aqueous cleavage of the Si-Si bond of SiH(OSiH3)(SiH3)-SiH3 (a cluster model of silicon's native oxide) by F⁻ with NH4⁺, associative reaction path, 1 M etchant as a preformed complex, 3 added explicit waters by ωB97M-V/SMD//B3LYP-D4 (remark: this method missed its lab check) → electronic energy of the reactant complex relative to the separated reactants -41.8 kJ/mol, electronic energy of the first intermediate relative to the separated reactants (adduct) -41.6 kJ/mol, electronic energy of the second intermediate relative to the separated reactants (with the bond broken and a new group on the center) -0.9 kJ/mol, electronic energy of the third transition state relative to the separated reactants (2 H transfers) 29.6 kJ/mol, electronic energy of the product complex relative to the separated reactants -135.1 kJ/mol
Zn at the Σ9 (114)[1-10] symmetric tilt grain boundary in bcc W, sitting substitutionally on W positions, solute excess counted as 1.17 solute atoms per nm² by r2SCAN → shortest Zn-W distance 2.59 Å, Bader charge of the Zn solute -0.39 e, expansion normal to the boundary, relative to the clean one -0.07 Å
cadmium-doped wurtzite ZnS (33.3% of cation sites), 0 GPa, Zn32Cd16S48 quasirandom supercell, single configuration, one polar domain by r²SCAN+rVV10 (remark: not checked against measurements) → piezoelectric constant d33 4.5 pm/V, piezoelectric constant d31 -2.6 pm/V, piezoelectric constant d15 -7.6 pm/V, piezoelectric constant d33,f of a clamped film (along c) 2.58 pm/V
amorphous In-Zn oxide (In:Zn = 5:1), In atom (bonded to 6 O; 3.97 Å from the defect) at interstitial H (charge +1; as a hydroxyl; nearest metals Zn at 2.5 Å, In at 2.6 Å, In at 2.6 Å, In at 3.0 Å and Zn at 3.2 Å) by r2SCAN (remark: not checked against measurements; a learned potential made the glass; without the cell's charged background, about 0.2 eV higher per unit of positive charge; with the core hole its sign may differ) → initial-state In 1s binding-energy shift (relative to its element's mean in the defect-free film) -0.09 eV, initial-state In 1s binding-energy shift (relative to the same atom without the defect) 0.01 eV
Au (space group No. 225), Si diffusion via vacancies, substitutional on the Au site, paired with V_Au by r2SCAN (remark: not checked against measurements) → top of the highest hop in which the guest moves (above the lowest guest-vacancy pair) 0.03 eV
titanium silicide Ti5Si3 (space group No. 193), Zr diffusion via vacancies, substitutional on the Ti site, paired with V_Ti by PBEsol on r²SCAN geometries (remark: the same calculation in r2SCAN missed its lab check; a structure wasn't relaxed in its final electronic state) → activation energy of diffusion at a fixed vacancy concentration 2.88 eV
a-In-Zn-O (cation ratio In:Zn = 1:2), Zn atom (with a share of the trapped electrons; neighbours O at 1.93 and 2.00 Å; nearest metal Zn at 2.55 Å; 1.6 Å from the defect) at an O vacancy holding one H (charge -1; as H on metal; the missing O was bonded to 4 Zn; nearest metals Zn at 1.6 Å, Zn at 1.6 Å, Zn at 1.8 Å, Zn at 2.1 Å and Zn at 3.3 Å) by r2SCAN (remark: such values missed their lab check; a learned potential made the glass; it may ionize in a larger cell; metals trap two of the electrons, and in HSE06 such forms are almost never as stable as charge +1) → quadrupole coupling C_Q of ⁶⁷Zn 36.7 MHz, field-gradient asymmetry η 0.31
a-HfO2/a-In2O3 stack, Al on In's site with added H (charge +1; 1.0 Å into the amorphous HfO2 from the interface; nearest its centre are Al at 1.6 Å, H at 1.6 Å and O at 1.6 Å) in a stack by PBEsol on HSE06 geometries (remark: atoms' shifts narrowly missed their lab check; one small model of the interface) → initial-state In 3d binding-energy shift caused by the defect (one atom 2.6 Å from the defect's centre) 0.29 eV, initial-state Hf 4f binding-energy shift caused by the defect (one atom 2.9 Å from the defect's centre) 0.15 eV, initial-state O 1s binding-energy shift caused by the defect (one atom 3.0 Å from the defect's centre) -0.04 eV, initial-state Hf 4f binding-energy shift caused by the defect (one atom 3.0 Å from the defect's centre) -0.17 eV, initial-state O 1s binding-energy shift caused by the defect (one atom 3.3 Å from the defect's centre) -0.25 eV, initial-state O 1s binding-energy shift caused by the defect (one atom 3.4 Å from the defect's centre) 0.03 eV
4H-SiC, S_C–C_Si, 4H polytype, charge 0, on the C site with 4 Si at 1.88 to 1.90 Å and the Si site with 4 C at 1.88 to 1.89 Å, atom: S with 3 Si at 2.13 to 2.14 Å and 1 C at 2.65 Å, part of the defect by PBEsol ΔSCF on r²SCAN geometries (remark: such values missed their lab check, which had only other elements) → core-level S 2p binding-energy shift (relative to S on C's site at charge +2) -1.71 eV
SnS-type Janus monolayer SiGeS2 having Si–S atoms on the top face and Ge–S atoms on the bottom face, off-centring reoriented along the zigzag axis, fixed polar-form cell by PBEsol (remark: not checked against measurements; the gap closes away from the polar form, so it's sensitive to the k-mesh) → energy relative to the polar form 629.13 meV per 4-atom cell
gas-phase reaction Zr(OMe)3(OiPr) → Zr(OMe)2(OiPr) + OMe by a collision-limit estimate on ωB97M-V//PBE0-D3(BJ) (remark: not checked against measurements) → log10 of an upper bound on the high-pressure rate constant in s⁻¹ (200 °C) -32.1
fivefold site of GaF3(01-12), reaction Ga(OH)2* + F* → Ga vacancy + GaF(OH)2(g) at a top Ga atom (originally bonded to 5 F), lateral cell area of 2.01 nm² by r²SCAN+rVV10 (remark: not checked against measurements) → desorption energy of the etch product 5.45 eV
hexagonal GaN, Mo_Ga defect, charge +1, spin 1, about C3v symmetry, nucleus: N with 1 Mo at 1.97 Å and 3 Ga at 1.98 to 1.99 Å, 1.97 Å from the atom with the most spin, mean of 3 alike by HSE06 → net p spin on the atom (in its PAW sphere) 0.005 electrons
rearranged form of bare β-Ga2O3(010), then modified (O replaced by 2 Cl: 2.9 per nm²), recoil ejection of Cl from the surface, kick along the outward normal to the Cl atom, which has 1 Cl-Ga bond to the surface and is outermost, 1.37 nm² cell at 0 K, one trajectory after a recoil of 5.041 eV by r²SCAN molecular dynamics → greatest force pulling the Cl back 2.67 eV/Å, rise of the Cl at the greatest force 0.78 Å, angle of its flight from the normal (as the Cl comes clear) 46 degrees, kinetic energy of its lateral motion (as the Cl comes clear) 0.32 eV, kinetic energy of the slab (as the Cl comes clear) 0.23 eV, largest displacement in the slab (as the Cl comes clear) 0.32 Å
dangling bond on a silicon atom with two Si and one O nearest neighbors, in the vicinity of the SiO2/Si(001) interface, 1.2 Å into the Si from interface 1, total charge 0, reaction: Si• + H2 → Si-H + H by HISS (remark: one path at one site in one model; the same calculation in HSE06 missed its lab check) → reaction energy from separated reactants to separated products 0.83 eV
gaseous SiH(NSi2H6), name: (disilylamido)hydridosilicon by binary-encounter-Bethe (BEB) theory on G0W0 levels//ωB97X-D3(BJ) (remark: not checked against measurements) → total electron-impact ionization cross section at 10 eV 0.255 Å², total electron-impact ionization cross section at 12 eV 0.898 Å², total electron-impact ionization cross section at 15 eV 2.91 Å², total electron-impact ionization cross section at 20 eV 6.68 Å², total electron-impact ionization cross section at 30 eV 11.5 Å², total electron-impact ionization cross section at 50 eV 14.6 Å²